{"formula": "CsKS", "sg": "Pnma", "xc": "optB88-vdW", "V/N [Å3/atom]": 34.6}
{"formula": "tetragonal Pd6YCa", "sg": "P4/mmm, no. 123", "case": "V_Y⁰, supercell of 32 atoms", "xc": "r2SCAN", "mean outward NN displacement Δr around the defect [Å]": -0.077, "maximum displacement of a host atom from its unrelaxed position [Å]": 0.078}
{"formula": "marcasite-type CoSe2", "xc": "r2SCAN", "DOS near EF (about ±0.4 eV) [states/eV per atom]": 0.767}
{"formula": "TaSn2Se6", "case": "neutral Se-on-Sn antisite in a sheet, 27-atom cell", "xc": "vdW-DF3-opt2", "work function Φ [eV]": 5.37}
{"formula": "rhombohedral Al2NiSr", "sg": "R3m, no. 160", "case": "Ag_Ni, with 25% silver", "xc": "r2SCAN", "cell length a [Å]": 4.296, "length of lattice vector c [Å]": 17.18, "mean distance between the dopant and its 6 nearest neighbours [Å]": 2.653, "ΔV_atom/V_atom [%]": 3.178}
{"formula": "tetragonal Mo5VGe2", "sg": "P-4m2, no. 115", "case": "Ge_Mo⁰ (next to 2 V), 32-atom supercell, referenced to the pure elements", "xc": "r2SCAN+D3(BJ)", "formation energy [eV]": 1.95}
{"formula": "Zr6N5", "sg": "C2/m", "xc": "HSE06", "DOS near EF (about ±0.4 eV) [states/eV per atom]": 0.315}
{"formula": "tetragonal Ga5Co", "sg": "I4/mcm, no. 140", "xc": "HSE06", "DOS near EF (about ±0.4 eV) [states/eV per atom]": 0.244}
{"formula": "tetragonal Ir2NpSi2", "sg": "P4/nmm, no. 129", "case": "(100) surface, 6.1 Å slab", "xc": "PBEsol", "remark": "not the ground state", "average nearest-neighbour interatomic distance [Å]": 2.488, "distance between the top and bottom atomic planes of the slab [Å]": 4.356, "shortest interatomic distance [Å]": 2.319}
{"formula": "hexagonal In2SeS", "sg": "P6_3mc, no. 186", "case": "two-dimensional (2D) nanosheet, 1 monolayer", "xc": "rVV10", "conduction-band effective mass [m_e]": 0.20}
{"formula": "tetragonal SnCuAg2Se4", "sg": "I-42m, no. 121", "case": "(100) surface, 11.4 Å slab", "xc": "r2SCAN+D3(BJ)", "work function Φ [eV]": 5.10}
{"formula": "monoclinic Ti2Si3Ge", "sg": "C2, no. 5", "xc": "r2SCAN", "formation energy [eV atom⁻¹]": -0.47}
{"formula": "HgZn5Te6", "sg": "R3", "case": "neutral Zn-on-Te antisite (site 2 of 4), 24-atom cell", "xc": "PBEsol+U", "remark": "doubtful: the moment doesn't fit the electron count, so bands are partly filled on this k-mesh", "M_tot per cell [μB]": 0.521, "largest local magnetic moment (spin contribution) [μB]": 0.071}
{"formula": "Zr2VSi2", "sg": "P4/mbm", "case": "(100) surface, 13.3 Å film", "xc": "PBEsol+DMFT", "theoretical Eg [eV]": 0.00}
{"formula": "monoclinic MoCrY2CSi2", "sg": "Cm, no. 8", "case": "(010) surface, 7.4 Å slab", "xc": "PBEsol", "DOS near EF (about ±0.2 eV) [states/eV per atom]": 0.599}
{"formula": "rhombohedral Ga4Zr8BC3", "sg": "R-3m, no. 166", "xc": "PET-OMAD-S (machine-learned potential)", "Hill shear modulus [GPa]": 72.14, "Young's modulus E in the Hill approximation [GPa]": 179.9, "C11 [GPa]": 243.7, "C12 [GPa]": 55.97, "C13 [GPa]": 80.47, "C33 [GPa]": 158.6}